DFT results

- BeHgZn3Se5 (C222, orthorhombic), 40% unlike-species pairs, C2 ordering: DFT-r2SCAN (remark: doubtful: a label or description may not fit the structure that was computed) energy relative to the Imm2 ordering with 40% unlike pairs 2.519 meV atom⁻¹
- Cd$_4$ZnSe$_3$STe (C2), Imm2 atomic arrangement with 20% mixed pairs: optPBE-vdW (remark: doubtful: it includes the strain energy of another functional's geometry) energy relative to the Imm2 ordering with 40% unlike pairs 1.234 meV atom⁻¹